atomic O adsorbed on Ru(10-15) precovered with 1.2 dmpd per nm² (1.69 nm² cell, dmpd: 2,4-dimethylpentadienyl) was studied in optB88-vdW//rev-vdW-DF2 (remark: the same calculation in rev-vdW-DF2 missed its lab check on clean surfaces; the clean surface's cell may differ in width), where its change in adsorption energy relative to the clean surface (positive = weaker binding) equals -0.04 eV.

CH3CH(CH3)OH/Ir(111) with 3.1 acac nm⁻² preadsorbed (1.61 nm² cell, acac: acetylacetonate) was studied in optB88-vdW//rev-vdW-DF2 (remark: the same calculation in rev-vdW-DF2 missed its lab check on clean surfaces; the layer has a lower arrangement that the search missed; the search may have missed a lower arrangement of the layer; the clean surface's cell may differ in width; it binds differently on the clean surface), where its change in adsorption energy relative to the clean surface (positive = weaker binding) equals 0.36 eV.

AlH3(N(CH3)3) on the Mo(110) surface at an Al precoverage of 14.3 per nm² (slab area 1.12 × 10⁻¹⁴ cm² per cell) was studied in optB88-vdW//rev-vdW-DF2 (remark: the same calculation in rev-vdW-DF2 missed its lab check on clean surfaces; an adsorbed state may be short-lived; it may split as it lands), where its change in adsorption energy relative to the clean surface (positive = weaker binding) equals 1.78 eV.